{"formula": "the reaction CH3CH(CH3)NC(CH3)NC(CH2)CH2* + O* → CH3C(CH3)NC(CH3)NC(CH2)CH2* + OH* on Cu(111)", "xc": "optB88-vdW//rev-vdW-DF2", "remark": "the same calculation in rev-vdW-DF2 missed its lab check", "ETS − EIS, with the reactants adsorbed separately as the initial state [eV]": 0.98}
{"formula": "surface reaction HBr(ads) → Br(ads) + H(ads) on Si-terminated t-WSi2(112), t = tetragonal", "xc": "harmonic transition-state theory on r2SCAN+rVV10//rev-vdW-DF2", "remark": "the same calculation in rev-vdW-DF2 missed its lab check on barriers", "200 °C forward rate constant, log10(k/s⁻¹)": 12.2, "300 °C forward rate constant, log10(k/s⁻¹)": 12.1, "400 °C forward rate constant, log10(k/s⁻¹)": 12.1, "log10 of the backward rate constant in site⁻¹ s⁻¹ at 300 °C and unit coverages": -5.2, "log10 of the reaction probability per gas-surface collision at 300 °C": -0.2}